Calculated properties

crystal; symmetry; system; theory; result
ScGaAl2O6; R3; R3 order with 50% unlike pairs; SevenNet-l3i5 (machine-learned potential); "shear modulus (Hill average) 96.87 GPa; Young's modulus (Hill average) 250.4 GPa; elastic constant C11 359.6 GPa; elastic constant C12 159.7 GPa; elastic constant C13 113.2 GPa; elastic constant C33 327.3 GPa"
Al2Co; P4/mmm; -; MACE-MPA-0 (machine-learned potential); "shear modulus (Hill average) 75.47 GPa; Young's modulus (Hill average) 190.1 GPa; highest zone-centre vibration of the computed cell 421.6 cm⁻¹; Poisson's ratio (Hill average) 0.260; longitudinal speed of sound in a polycrystal 7.406 km/s; transverse speed of sound in a polycrystal 4.221 km/s"
InAlGaAs3; Cm; -; PET-MAD-S 1.6 (machine-learned potential); "shear modulus (Hill average) 34.71 GPa; Young's modulus (Hill average) 87.97 GPa; Poisson's ratio (Hill average) 0.267; Vickers hardness (empirical estimate) 5.241 GPa; longitudinal speed of sound in a polycrystal 4.725 km/s; transverse speed of sound in a polycrystal 2.663 km/s"
ordered Si0.5Ge0.5; P3m1; -; Tersoff (force field); "shear modulus (Hill average) 56.43 GPa; Young's modulus (Hill average) 139.0 GPa; elastic constant C11 165.9 GPa; elastic constant C12 53.31 GPa; elastic constant C13 40.34 GPa; elastic constant C33 176.9 GPa"